According to HSE06, a (1 0 -1) slab of double perovskite CaIrO6Sr2 (O-terminated, with O beneath, from the bulk band edges) has a valence band maximum below the vacuum level of 6.27 eV. At the r2SCAN level, a (0001) slab of F6IrNi [P-31c] (Ni-terminated, with 3 F beneath, from the bulk band edges) shows a valence band maximum below the vacuum level of 8.01 eV. At the r2SCAN level, the (20-1) surface of La4CuO7 [C2/m] (ending in O over La, from the bulk band edges) shows a valence band maximum below the vacuum level of 4.08 eV. At the r2SCAN level, a (0 0 1) slab of BaBiLaO6Sr [P-1] (terminated by 2 O, with LaBi beneath, from the bulk band edges) shows a valence band maximum below the vacuum level of 5.38 eV.